Crystal, Method, Result
"SiMe2(tBu)(N(CC(F)(F)F)CC(F)(F)F), 350 °C", PBE-D3, saddle energy on oxide 0.79 eV; reaction energy on oxide -0.79 eV; log10 of the selectivity for oxide 5.29
"GeHMe(CF)(OMe), 250 °C", B3LYP-D3(BJ), saddle energy on oxide 0.44 eV; reaction energy on oxide -0.29 eV